Simulation summary

compound  method  remark  binding energy of the free neutral atom to the sheet (positive if bound) [eV]
Ga adatom defect in free-standing monolayer GaS  HSE06  not checked against measurements  0.55
Bi adatom on free-standing monolayer black phosphorus  r2SCAN+rVV10  not checked against measurements  0.63
nickel adatom on free-standing single-layer 1T-ZrS2  r2SCAN+rVV10  not checked against measurements  4.51
an adatom of Cr on free-standing monolayer 2H-WS2  r2SCAN+rVV10  not checked against measurements  1.05
silver ad-atom on a single freestanding sheet of 2H-phase WSe2  rev-vdW-DF2  not checked against measurements  0.59
an adatom of F on free-standing monolayer SnS (puckered)  HSE06  not checked against measurements  2.91
molybdenum adatom on free-standing single-layer 1T-PtS2  rev-vdW-DF2  the same atoms are lower as another defect; not checked against measurements  3.81
hydrogen adatom on free-standing single-layer 1T-ZrSe2  r2SCAN+rVV10  depends on the cell's size; not checked against measurements  1.41